When Mg (I4/mmm, tetragonal) is calculated with DFT-PBEsol (remark: not checked against measurements; the lattice has imaginary phonons at 295 K in one or more functionals), the Fermi surface area summed over both spins is 36.5 Å⁻², the mean Fermi velocity is 12.5 ×10⁵ m/s and the density of states at the Fermi level is 0.423 states/(eV atom). We ran DFT-r2SCAN on AgAuZn2 (Fm-3m, cubic) (remark: not checked against measurements) and found that its Fermi surface area summed over both spins is 35.9 Å⁻², its mean Fermi velocity is 15.1 ×10⁵ m/s and its density of states at the Fermi level is 0.231 states/(eV atom). When eta2-CuAl (C2/m) is calculated with LAK (remark: not checked against measurements), the Fermi surface area summed over both spins is 24.8 Å⁻², the mean Fermi velocity is 11.7 ×10⁵ m/s and the density of states at the Fermi level is 0.189 states/(eV atom). We ran DFT-PBEsol on TiRh3 (Pm-3m) (remark: not checked against measurements) and found that its Fermi surface area summed over both spins is 44.5 Å⁻², its mean Fermi velocity is 5.33 ×10⁵ m/s and its density of states at the Fermi level is 0.857 states/(eV atom). When NbRh (P2/m, monoclinic) is calculated with LAK (remark: not checked against measurements; the lattice has imaginary phonons at 295 K in one or more functionals), the Fermi surface area summed over both spins is 39.0 Å⁻², the mean Fermi velocity is 4.78 ×10⁵ m/s and the density of states at the Fermi level is 0.941 states/(eV atom). When Ru is calculated with LAK (remark: not checked against measurements), the Fermi surface area summed over both spins is 66.6 Å⁻², the mean Fermi velocity is 7.62 ×10⁵ m/s and the density of states at the Fermi level is 0.770 states/(eV atom). We ran LAK on L12 MgAg3 (remark: not checked against measurements) and found that its Fermi surface area summed over both spins is 35.5 Å⁻², its mean Fermi velocity is 14.3 ×10⁵ m/s and its density of states at the Fermi level is 0.275 states/(eV atom). When MoPt (Pmma, orthorhombic) is calculated with DFT-PBEsol (remark: not checked against measurements), the Fermi surface area summed over both spins is 33.2 Å⁻², the mean Fermi velocity is 4.91 ×10⁵ m/s and the density of states at the Fermi level is 0.849 states/(eV atom).